Computed values

SrIr2Si2 (I4/mmm), (100) surface, 4.1 Å film
functional: hybrid DFT (HSE06)
work function: 4.04 eV

monoclinic AgTl2CrCl6 (010) surface (C2/m, No. 12), 6.9 Å thick
functional: DFT (r2SCAN)
ionization potential: 6.86 eV

monoclinic ordered In0.75Ga0.25Te0.125Se0.875 (Cm, No. 8), nanosheet, layer count 1
functional: HSE12
calculated band gap: 2.60 eV

tetragonal TiNi2Si2 (100) surface (P4/nmm, No. 129), 5.4 Å thick
functional: DFT (PBEsol)
work function: 4.40 eV

monoclinic Li3Tl2Br5 (C2/m, No. 12), neutral vacant Li site (4-fold site), 30-atom supercell, referenced to the pure elements
functional: PET-OMat-S (machine-learned potential)
formation energy: 3.14 eV

tetragonal Ac4Cu4O4SeS3 (I4mm, No. 107)
functional: DFT (r2SCAN)
formation energy: -2.26 eV per atom

monoclinic Sr6IrRhC6P4N2 (Pm, No. 6)
functional: r2SCAN+rVV10
volume: 21.2 Å³ per atom

Ag2ZnSnTe4 (I-42m), Cd substituting for Zn, 1 in 4
functional: vdW-DF3-opt2
remark: doubtful: it includes the strain energy of another functional's geometry
substitution energy: 0.01 eV

tetragonal BaAg4Sb2 (P42/mnm, No. 136)
functional: HISS
density of states within about 0.4 eV of the Fermi level: 0.145 states/eV per atom

orthorhombic In5Bi2Te (Fmm2, No. 42), neutral vacant Bi site, 32-atom supercell, referenced to the pure elements
functional: BEEF-vdW
remark: doubtful: it includes the strain energy of another functional's geometry
formation energy: 0.28 eV

trigonal Y2GeCl2 (P-3m1, No. 164), nanosheet, layer count 1
functional: mBEEF
remark: doubtful: it includes the strain energy of another functional's geometry
formation energy: -1.87 eV per atom

trigonal MoVSe3Te (P3m1, No. 156), Bi-on-vanadium substitution, substituted fraction x = 1/4
functional: rev-vdW-DF2
lattice constant a: 3.472 Å
lattice constant c: 12.98 Å
mean distance from the doped site to its 6 nearest neighbours: 2.800 Å
change in volume per atom: 5.795 %

tetragonal SrPdSi3 (I4mm, No. 107), Ge-on-Si substitution (5-fold site), substituted fraction x = 1/27
functional: DFT (PBEsol)
density of states within about 0.4 eV of the Fermi level: 0.325 states/eV per atom

monoclinic Sn2PbGeSeTe3 (Pm, No. 6)
functional: DFT-LDA
remark: doubtful: it includes the strain energy of another functional's geometry
formation energy: -0.26 eV per atom

MgCdTe2 (R3m)
functional: HSE12
calculated band gap: 2.36 eV

Mg3ZnN (Pm-3m)
functional: DFT (r2SCAN)
calculated band gap: 0.00 eV

tetragonal RuRh2 (001) surface (I4/mmm, No. 139), 11.3 Å thick
functional: HISS
work function: 4.79 eV

rhombohedral CoCuO3 (11-20) surface (R-3, No. 148), 9.7 Å thick
functional: hybrid DFT (HSE06)
remark: doubtful
electron affinity: 6.18 eV

YbIn3 (Pm-3m), (111) surface, 5.3 Å film
functional: DFT-LDA
remark: doubtful
density of states within about 0.2 eV of the Fermi level: 0.370 states/eV per atom

Hf4VC5 (R-3m), neutral Hf vacancy (site 2 of 2), 30-atom cell, from the pure elements
functional: DFT (r2SCAN)
formation energy: 8.40 eV

monoclinic BaV2O6 (010) surface (C2/m, No. 12), 5.6 Å thick
functional: DFT (PBEsol)
mean distance to the nearest neighbour: 1.780 Å
distance between the film's outermost nuclei: 5.424 Å
shortest distance between two atoms: 1.629 Å

trigonal DyAl2Si2 (P-3m1, No. 164)
functional: MS-B86bl
remark: not the ground state
density of states within about 0.2 eV of the Fermi level: 1.114 states/eV per atom
spin polarisation near the Fermi level: -80.59 %
largest spin moment on one atom: 4.588 μB

orthorhombic La6Ag3Au (Amm2, No. 38)
functional: r2SCAN+D3(BJ)-ATM
density of states within about 0.4 eV of the Fermi level: 1.038 states/eV per atom
energy of mixing from La3Au2 and La3Ag2 in the I4/mmm structure: -1.771 meV/atom

Ag2AlBO4 (I-4), (100) surface, 9.6 Å film
functional: r2SCAN+rVV10
surface energy: 1.75 J/m²

tetragonal Sr2PbSnO (P4/mmm, No. 123)
functional: r2SCAN+rVV10
remark: doubtful: it includes the strain energy of another functional's geometry
formation energy: -1.37 eV per atom

NbSi4C5 (P3m1), neutral Si vacancy (site 4 of 4), 70-atom cell, from the pure elements
functional: DFT (PBEsol)
formation energy: 7.53 eV

Ba2Sr6Au (Fm-3m), (111) surface, 21.1 Å film
functional: r2SCAN+SOC
remark: doubtful
density of states within about 0.2 eV of the Fermi level: 1.267 states/eV per atom

hexagonal Sr3MnN3 (0001) surface (P63/m, No. 176), 7.8 Å thick
functional: vdW-DF
work function: 1.77 eV

monoclinic MgCu2SiSTe3 (Cm, No. 8), I-on-Te substitution (site 1 of 2), substituted fraction x = 1/12
functional: DFT (r2SCAN)
lattice constant a: 8.505 Å
lattice constant b: 8.406 Å
lattice constant c: 6.992 Å
mean distance from the doped site to its 4 nearest neighbours: 2.848 Å
change in volume per atom: 1.374 %

monoclinic Ga2SSe2 (Cm, No. 8)
functional: PET-OMat-S+D3(BJ) (machine-learned potential)
lowest optical phonon at the zone centre (negative if imaginary): 54.97 cm⁻¹

La2PdNiSb2 (P-6m2), (11-20) surface, 4.5 Å film
functional: DFT (PBEsol)
surface energy: 1.06 J/m²

tetragonal ZrPd14Au (P4/mmm, No. 123), neutral vacant Pd site (site 1 of 5), 32 atoms per supercell
functional: HISS
density of states within about 0.4 eV of the Fermi level: 0.697 states/eV per atom